Computed values

[r²SCAN+rVV10] a free-standing (-111) film of 6 cation layers cut from monoclinic (P21/c) HfO2, 2×1 cell, bare, doped with 1 Si for Hf per 87 Å² cell, dopants in the outermost cation layer (remark: not checked against measurements): mean Δ bond vector, doped vs undoped, in cation layer 1 from the dopant-side face = 0.38 angstrom, mean Δ bond vector, doped vs undoped, in cation layer 2 from the dopant-side face = 0.09 angstrom, mean Δ bond vector, doped vs undoped, in cation layer 3 from the dopant-side face = 0.04 angstrom, mean Δ bond vector, doped vs undoped, in cation layer 4 from the dopant-side face = 0.02 angstrom, mean Δ bond vector, doped vs undoped, in cation layer 5 from the dopant-side face = 0.01 angstrom, mean Δ bond vector, doped vs undoped, in cation layer 6 from the dopant-side face = 0.00 angstrom
[r²SCAN+rVV10] a free-standing (111) film of 6 cation layers cut from monoclinic (P21/c) ZrO2, bare, doped with 1 Ti for Zr per 49 Å² cell, dopants in the outermost cation layer (remark: not checked against measurements): mean Δ bond vector, doped vs undoped, in cation layer 1 from the dopant-side face = 0.21 angstrom, mean Δ bond vector, doped vs undoped, in cation layer 2 from the dopant-side face = 0.06 angstrom, mean Δ bond vector, doped vs undoped, in cation layer 3 from the dopant-side face = 0.02 angstrom, mean Δ bond vector, doped vs undoped, in cation layer 4 from the dopant-side face = 0.01 angstrom, mean Δ bond vector, doped vs undoped, in cation layer 5 from the dopant-side face = 0.00 angstrom, mean Δ bond vector, doped vs undoped, in cation layer 6 from the dopant-side face = 0.00 angstrom
[r²SCAN+rVV10] freestanding (101)-oriented tetragonal ZrO2 (P42/nmc) thin film with a thickness of 6 cation layers, 3.6 × 3.6 × 5.2 Å cell setting, bare surfaces, 2 Zr replaced by Al in the 2nd cation layer and 1 O removed from the slab per 45 Å² cell (remark: not checked against measurements): mean Δ bond vector, doped vs undoped, in cation layer 1 from the dopant-side face = 0.59 angstrom, mean Δ bond vector, doped vs undoped, in cation layer 2 from the dopant-side face = 0.62 angstrom, mean Δ bond vector, doped vs undoped, in cation layer 3 from the dopant-side face = 0.15 angstrom, mean Δ bond vector, doped vs undoped, in cation layer 4 from the dopant-side face = 0.03 angstrom, mean Δ bond vector, doped vs undoped, in cation layer 5 from the dopant-side face = 0.02 angstrom, mean Δ bond vector, doped vs undoped, in cation layer 6 from the dopant-side face = 0.06 angstrom
[r²SCAN+rVV10] free-standing (001) slab of monoclinic (P21/c) Hf0.5Zr0.5O2 with 6 cation layers, Hf and Zr in alternate planes, 2×1 cell, bare, doped with 1 Ba for Hf and 1 O vacancy per 53 Å² cell, dopants in the outermost cation layer at the face with the lower vacuum level before doping (remark: not checked against measurements; includes a lasting rearrangement of the host): layer-resolved mean bond-vector change on doping, cation layer 1 from the higher-E_vac face of the pristine film = 0.01 angstrom, layer-resolved mean bond-vector change on doping, cation layer 2 from the higher-E_vac face of the pristine film = 0.02 angstrom, layer-resolved mean bond-vector change on doping, cation layer 3 from the higher-E_vac face of the pristine film = 0.03 angstrom, layer-resolved mean bond-vector change on doping, cation layer 4 from the higher-E_vac face of the pristine film = 0.06 angstrom, layer-resolved mean bond-vector change on doping, cation layer 5 from the higher-E_vac face of the pristine film = 0.18 angstrom, layer-resolved mean bond-vector change on doping, cation layer 6 from the higher-E_vac face of the pristine film = 0.73 angstrom
[r²SCAN+rVV10] freestanding (101)-oriented tetragonal Hf0.5Zr0.5O2 (P42/nmc) thin film with a thickness of 6 cation layers, indexed on a 3.6 × 3.6 × 5.2 Å cell, Hf and Zr in alternate planes, bare, doped with 1 N for O and 1 F for O per 45 Å² cell, dopants in the middle layers (remark: not checked against measurements; the doped film is only metastable): average bond-vector distortion on doping, cation layer 1 from the surface, two-face average = 0.11 angstrom, average bond-vector distortion on doping, cation layer 2 from the surface, two-face average = 0.08 angstrom, average bond-vector distortion on doping, cation layer 3 from the surface, two-face average = 0.10 angstrom
[r²SCAN+rVV10] a free-standing (100) film of 6 cation layers cut from polar orthorhombic (Pca21) ZrO2, polar axis c, 1×2 cell, bare, doped with 1 Be for Zr and 1 O vacancy per 51 Å² cell, dopants in the second cation layer (remark: not checked against measurements): mean Δ bond vector, doped vs undoped, in cation layer 1 from the dopant-side face = 0.67 angstrom, mean Δ bond vector, doped vs undoped, in cation layer 2 from the dopant-side face = 0.59 angstrom, mean Δ bond vector, doped vs undoped, in cation layer 3 from the dopant-side face = 0.09 angstrom, mean Δ bond vector, doped vs undoped, in cation layer 4 from the dopant-side face = 0.03 angstrom, mean Δ bond vector, doped vs undoped, in cation layer 5 from the dopant-side face = 0.01 angstrom, mean Δ bond vector, doped vs undoped, in cation layer 6 from the dopant-side face = 0.01 angstrom
[r²SCAN+rVV10] freestanding anatase (I41/amd) TiO2 (101) slab with 6 cation layers, (2×1) slab cell, clean, 2 Dy-for-Ti substitution and 1 V_O per 39 Å² surface unit cell, dopants in the surface cation plane (remark: not checked against measurements): mean Δ bond vector, doped vs undoped, in cation layer 1 from the dopant-side face = 0.86 angstrom, mean Δ bond vector, doped vs undoped, in cation layer 2 from the dopant-side face = 0.16 angstrom, mean Δ bond vector, doped vs undoped, in cation layer 3 from the dopant-side face = 0.06 angstrom, mean Δ bond vector, doped vs undoped, in cation layer 4 from the dopant-side face = 0.03 angstrom, mean Δ bond vector, doped vs undoped, in cation layer 5 from the dopant-side face = 0.01 angstrom, mean Δ bond vector, doped vs undoped, in cation layer 6 from the dopant-side face = 0.01 angstrom
[r²SCAN+rVV10] freestanding (101)-oriented tetragonal Hf0.5Zr0.5O2 (P42/nmc) thin film with a thickness of 6 cation layers, 3.6 × 3.6 × 5.2 Å cell for indexing, Hf and Zr alternating by plane, bare, 1 Sr replacing Hf and 1 V_O per 45 Å² cell, dopants in the middle layers of the film (remark: not checked against measurements; the doped film is only metastable): average bond-vector distortion on doping, cation layer 1 from the surface, two-face average = 0.27 angstrom, average bond-vector distortion on doping, cation layer 2 from the surface, two-face average = 0.31 angstrom, average bond-vector distortion on doping, cation layer 3 from the surface, two-face average = 0.20 angstrom
[r²SCAN+rVV10] free-standing (001) slab of polar orthorhombic (Pca21) HfO2 with 6 cation layers, c as the polar axis, per 1×2 cell of area 52 Å²: 2 Sc replacing Hf in the innermost layers, 1 O missing, negative surface decorated with 2 H⁺ and positive surface with as many OH⁻ (remark: not checked against measurements): average bond-vector change from doping in cation layer 1, counting from the positively polarized face = 0.02 angstrom, average bond-vector change from doping in cation layer 2, counting from the positively polarized face = 0.04 angstrom, average bond-vector change from doping in cation layer 3, counting from the positively polarized face = 0.16 angstrom, average bond-vector change from doping in cation layer 4, counting from the positively polarized face = 0.30 angstrom, average bond-vector change from doping in cation layer 5, counting from the positively polarized face = 0.51 angstrom, average bond-vector change from doping in cation layer 6, counting from the positively polarized face = 0.48 angstrom
[r²SCAN+rVV10] freestanding (101)-oriented tetragonal HfO2 (P42/nmc) thin film with a thickness of 6 cation layers, indexed on a 3.6 × 3.6 × 5.2 Å cell, with 2 H2O taken up on each face, doped with 1 Ti for Hf per 45 Å² cell, dopants in the outermost cation layer at the face with the lower vacuum level before doping (remark: not checked against measurements; includes the doped film's leaving its phase; sensitive to the arrangement of H): layer-resolved mean bond-vector change on doping, cation layer 1 from the higher-E_vac face of the pristine film = 0.08 angstrom, layer-resolved mean bond-vector change on doping, cation layer 2 from the higher-E_vac face of the pristine film = 0.19 angstrom, layer-resolved mean bond-vector change on doping, cation layer 3 from the higher-E_vac face of the pristine film = 0.36 angstrom, layer-resolved mean bond-vector change on doping, cation layer 4 from the higher-E_vac face of the pristine film = 0.47 angstrom, layer-resolved mean bond-vector change on doping, cation layer 5 from the higher-E_vac face of the pristine film = 0.52 angstrom, layer-resolved mean bond-vector change on doping, cation layer 6 from the higher-E_vac face of the pristine film = 0.70 angstrom
[r²SCAN+rVV10] free-standing (001) slab of monoclinic (P21/c) HfO2 with 6 cation layers, 2×1 cell, bare, 1 Ta on Hf sites and 1 N on O sites per 53 Å² cell, dopants in the middle layers (remark: not checked against measurements): average bond-vector distortion on doping, cation layer 1 from the surface, two-face average = 0.01 angstrom, average bond-vector distortion on doping, cation layer 2 from the surface, two-face average = 0.02 angstrom, average bond-vector distortion on doping, cation layer 3 from the surface, two-face average = 0.05 angstrom
[r²SCAN+rVV10] freestanding (101)-oriented tetragonal ZrO2 (P42/nmc) thin film with a thickness of 6 cation layers, indexed using lattice constants 3.6 × 3.6 × 5.2 Å, uncoated, 1 V_O and 2 Zr-site Ga per lateral cell of 45 Å², dopants confined to the outermost cation plane (remark: not checked against measurements): mean Δ bond vector, doped vs undoped, in cation layer 1 from the dopant-side face = 0.74 angstrom, mean Δ bond vector, doped vs undoped, in cation layer 2 from the dopant-side face = 0.25 angstrom, mean Δ bond vector, doped vs undoped, in cation layer 3 from the dopant-side face = 0.07 angstrom, mean Δ bond vector, doped vs undoped, in cation layer 4 from the dopant-side face = 0.02 angstrom, mean Δ bond vector, doped vs undoped, in cation layer 5 from the dopant-side face = 0.01 angstrom, mean Δ bond vector, doped vs undoped, in cation layer 6 from the dopant-side face = 0.03 angstrom